LiV₂S₄ [F4̄3m] was studied in r2SCAN+rVV10, where its volume equals 17 Å3/atom. Within the learned potential PET-MAD, at its own relaxed structure and not DFT's, Ag₂PtS₃ [C2/m] is found to have a MLIP-relaxed volume of 20.86 Å3/atom, a formation energy from a machine learning potential at its own optimized geometries of -0.212 eV per atom and a ML-potential decomposition energy (negative if stable, all structures relaxed with the same potential) of 76 meV per atom. Within DFT (r2SCAN), Ti₃CrC [P2₁/m] is found to have a density of 4.92 g cm⁻³, an E_hull (compound itself excluded from the hull) of 41 meV per atom, an atomization energy per atom of 5.44 eV per atom and a DOS at EF of 0.69 per eV per atom. Within r2SCAN+U, Ba3Ti4O9 [C2] is found to have an energy of the lowest non-altermagnetic order relative to the lowest altermagnetic order of -11.6 meV per magnetic atom. Within DFT (r2SCAN), the (3 1 1) surface plane of Li₈O(SO₄)₃ [Fm3̄c] (remark: perhaps lowered by a distortion) is found to have a surface energy σ of 0.2 J m-2. Fe₂AlO₄ [C2/c] was studied in r2SCAN+U, where its E_f equals -2.2 eV per atom. Within revTPSS, Ru₃B₄ [P6₃/mmc] is found to have a net spin moment of 0.0 μB/atom. Within DFT (r2SCAN), RuB₃ [P6̄m2] is found to have a volume of 8 Å3/atom. Ca₄C₃ [I4̄m2] was studied in DFT (r2SCAN), where its density equals 1.85 g cm⁻³, its E_hull (compound itself excluded from the hull) equals 269 meV per atom and its atomization energy per atom equals 4.38 eV per atom. Fe₄GeP₃ [Pm] was studied in DFT (r2SCAN), where its bulk modulus B equals 154 GPa. Within DFT (r2SCAN), Ta2Zn4N [R-3m] is found to have a volume of 14 Å3/atom. The (101̄0) surface plane of RbAu [P6₃/mmc] was studied in DFT (r2SCAN), where its electron work function equals 1.6 eV. Within the RPA on the volume (on r2SCAN's orbitals), SrB₂O₃(OH)₂ [P2₁] is found to have a V0 (RPA) of 8.70 Å3/atom. Sr₂AgF₇ [P2₁/c] was studied in DFT (r2SCAN), where its volume equals 14 Å3/atom. Within r2SCAN+U+rVV10, BiTiO3 [P1] is found to have a net spin moment of 0.0 μB/atom. Within hybrid DFT (HSE06), K₈SrMgW₄ReO₂₀(AsO₄) [P1] (without spin polarization) is found to have a volume of 19 Å3/atom. YScO2(O2) [P21/c] was studied in DFT (r2SCAN), where its volume equals 12 Å3/atom. Within DFT (r2SCAN), SrRu₂O₆ [P3̄1m] is found to have a net spin moment of 0.0 μB/atom. Bi₂O(SO₄) [C2/m] was studied in r2SCAN+rVV10, where its net spin moment equals 0.0 μB/atom. Ag2HfO3 [C2/m] was studied in DFT (r2SCAN), where its density equals 8.16 g cm⁻³, its E_hull (compound itself excluded from the hull) equals 44 meV per atom and its atomization energy per atom equals 5.37 eV per atom. Within LAK, K3Na2SiP3 [Cmce] is found to have an E_f of -0.6 eV per atom. The (10-1) surface of NbV5C3 [C2/m] was studied in DFT (r2SCAN), where its electron work function equals 3.3 eV. Within hybrid DFT (HSE06), Li₂BeO₂ [P4₂/nmc] is found to have a calculated minimum vertical gap between the valence and conduction bands of 7.20 eV. Y₂O₃ [P6₃/mmc] was studied in DFT (r2SCAN), where its net spin moment equals 0.0 μB/atom. TiCr₂Al [Fm3̄m] was studied in DFT (r2SCAN), where its density equals 5.06 g cm⁻³, its E_hull (compound itself excluded from the hull) equals 106 meV per atom, its atomization energy per atom equals 3.93 eV per atom and its DOS at EF equals 1.13 per eV per atom. The (1 2 3) surface plane of Hf₃Zn₁₁ [Immm] was studied in DFT (r2SCAN), where its electron work function equals 4.4 eV. Ba₂CuSe₃ [P2₁/c] (without spin polarization) was studied in DFT (r2SCAN), where its E_f equals -1.6 eV per atom. BaZrWN₄ [Pnma] was studied in DFT (r2SCAN), where its E_f equals -1.2 eV per atom. RuSF₂ [C2/m] was studied in r2SCAN+rVV10, where its volume equals 15 Å3/atom. Within r2SCAN+rVV10, Cd₃In₂S₆ [R3] is found to have a volume of 26 Å3/atom. Zr₂InB₂ [P6̄m2] was studied in DFT (r2SCAN), where its density equals 6.91 g cm⁻³, its E_hull (compound itself excluded from the hull) equals 1 meV per atom, its atomization energy per atom equals 6.04 eV per atom and its DOS at EF equals 0.25 per eV per atom. Within r2SCAN+rVV10, VAu5BeSb3 [P4/mmm] is found to have a volume of 21 Å3/atom.